First-principles data

r2SCAN+rVV10 predicts that Gd(SH)2Cl [P21/m] has a magnetic polarization J of 0.78 T.